## MnAl2TiO6 (R3)
GW (G0W0 from r2SCAN) results
remark: not the ground state
computed band gap: 3.42 eV

## HfCo4Ge6 (I-42m), uniaxial strain ∥ [110]: -0.5%
r²SCAN results
computed band gap: 0.00 eV

## C12H12Br4CuN2 (P-1), +0.8% biaxial strain parallel to (100)
HSE06+D3(BJ) results
remark: doubtful: a missing or small moment may come from starting with too little spin, or none
computed band gap: 0.00 eV

## ScTiFe2C (P4/mmm)
PBEsol+DMFT results
computed band gap: 0.00 eV

## HfNbS2Te2 (P3m1)
SCAN results
computed band gap: 0.00 eV

## Ta7Co (Im-3m)
r²SCAN results
computed band gap: 0.00 eV

## TaV2Si6 (C222)
vdW-DF3-opt2 results
computed band gap: 0.00 eV

## C5H12Cl2N4OZn (P-1)
rVV10 results
computed band gap: 4.19 eV